SrO3 (#41) by r2SCAN meta-GGA -> shear elastic modulus 20 GPa, elastic modulus (E) 54 GPa
Zn3Te2Se(010) surface (#9) by r2SCAN meta-GGA (remark: on (010), nearest to Te and Zn) -> r2SCAN H2(g) dissociative chemisorption barrier 1.145 eV, r2SCAN dissociative adsorption energy of H2 (adjacent fragments) 1.06 eV, H2 dissociation TS energy (r2SCAN) 1.14 eV